Calculated properties

Within r²SCAN, KAlSe₂ (space group I4/mcm, No. 140) is found to have an energy of formation of -1.32 eV per atom. Sc₇Ni₃ (space group P6₃mc, No. 186) was studied in r²SCAN, where its net moment equals 0.26 μB per atom. a (101)-oriented SrAg₉Zn₂ surface (space group I4₁/amd, No. 141) was studied in GGA-PBEsol, where its surface energy equals 1.00 J/m². Within r2SCAN+rVV10, a neutral vacant Se site in AgScSe₂ (space group P2₁2₁2₁, No. 19) (in the selenium-rich limit) is found to have a defect formation energy of 2.30 eV. Within r2SCAN+rVV10, Ca₂Mg₃Al (space group R3̄m, No. 166) (remark: 67% if the elements aren't told apart) is found to have a share of the equilibrium shape on its main form of face of 28 %. Within the study of adsorption in HSE06+D4 (starting from r2SCAN's structures), a (011̄2)-oriented ilmenite magnesium metastannate surface is found to have an adsorption energy of H by HSE06+D4 of -0.78 eV. Within the study of doping limits (r2SCAN, against HSE06's band edges), CdInSbTe (space group R3m) is found to have a n-type doping limit below the conduction-band bottom of -0.41 eV and a p-type doping limit above the valence-band top of 0.01 eV. Ca2BiCrO6 (space group P21/c) was studied in HSE, where its computed least direct gap equals 2.42 eV and its computed band gap with spin-orbit coupling equals 2.34 eV. YTaGe (space group P4/nmm, No. 129) was studied in DFT-LDA, where its volume equals 20.0 Å³ per atom. Within RPBE, a (101̄4)-oriented Y₂PS surface (space group R3̄m, No. 166) (remark: on (10−14), next to Y) is found to have a barrier to splitting gaseous H2 in RPBE of 1.612 eV, a transition-state energy for splitting H2 in RPBE of 1.61 eV and an energy of H2's fragments side by side in RPBE of 1.17 eV. Within GGA-PBEsol, α-PdBi₂ is found to have a density of 11.70 g/cm³, an energy above competing phases of 10 meV/atom and a states at Fermi level of 0.37 per eV per atom. Measurements on it find a density of 11.5 g/cm³ (froodite, synthetic, measured). LaLuO3 (space group Pnma) was studied in derived from HSE06, and from the study of doping limits (r2SCAN, against HSE06's band edges), where its span between the two doping limits equals 4.62 eV. Within r2SCAN+rVV10, InAsS (space group P2₁/m, No. 11) is found to have an energy of formation of -0.48 eV per atom. GaRhF₆ (space group R3̄, No. 148) (temperature: 300) was studied in Boltzmann equation in PET-MAD, on a structure that the potential relaxed and DFT didn't, where its share of the lattice thermal conductivity that is tunnelling between modes at 300 K by the Boltzmann equation in a learned potential equals 2.00 %, its share of the heat-carrying phonons' scattering that is by four-phonon collisions at 300 K by the Boltzmann equation in a learned potential equals 7.0 %, its free path beyond which half of the heat is carried at 300 K by the Boltzmann equation in a learned potential equals 42.2 nm, its lattice thermal conductivity along a at 300 K by the Boltzmann equation in a learned potential equals 14.45 W/(m K), its lattice thermal conductivity along b at 300 K by the Boltzmann equation in a learned potential equals 14.45 W/(m K) and its lattice thermal conductivity along c at 300 K by the Boltzmann equation in a learned potential equals 20.21 W/(m K). a (001)-oriented Ti₂Ni₃Cu₃ surface (space group Pmm2, No. 25) (slab: large) was studied in BEEF-vdW, on RPBE's structures, where its adsorption energy of Cl by BEEF-vdW equals -1.60 eV, its adsorption energy of OH by BEEF-vdW equals -0.94 eV and its adsorption energy of Cl less that of OH by BEEF-vdW equals -0.66 eV. Within r²SCAN, U₃Ge (space group Pm3̄m, No. 221) is found to have a density of 16.56 g/cm³, an energy above competing phases of 62 meV/atom, a cohesive energy of 5.24 eV/atom and a states at Fermi level of 1.58 per eV per atom. Within the study of doping limits (r2SCAN, against HSE06's band edges), zircon-type calcium chromate(VI) is found to have a n-type doping limit below the conduction-band bottom of -1.18 eV and a p-type doping limit above the valence-band top of 1.44 eV. Within r2SCANh, Sr₁₆Ge₁₅NbO₄₈ (space group Fm3̄m, No. 225) is found to have an energy of formation of -2.50 eV per atom. Within r²SCAN, a (010)-oriented La₂SnTe surface (space group Cmcm, No. 63) is found to have a surface energy of 0.37 J/m². Sc₆Co₅ (space group Immm, No. 71) was studied in r²SCAN, where its largest atomic moment equals 1.21 μB, its magnetisation equals 0.00 T, its size of the spin polarisation at Fermi level equals 0.00 % and its lead of parallel spins over the best other order equals -45 meV per magnetic atom. O at an interstitial site in ZnMoN₂ (space group P6₃mc, No. 186) was studied in r²SCAN, where its binding energy of one added O atom equals -0.13 eV, its volume that one added O atom takes up equals 8.3 Å³ and its change of the cell's net moment with one O atom added equals 0.00 μB. Within r2SCAN+rVV10, Li₂CdCl₄ (space group Imma, No. 74) is found to have an energy of formation of -1.82 eV per atom. CaZrN₂ (space group R3̄m, No. 166) was studied in r²SCAN, where its density equals 4.98 g/cm³ and its cohesive energy equals 6.10 eV/atom. Within the study of doping limits (r2SCAN, against HSE06's band edges), Ca₃Nb₂O₈ (space group I4₁/a, No. 88) is found to have a n-type doping limit below the conduction-band bottom of 0.42 eV.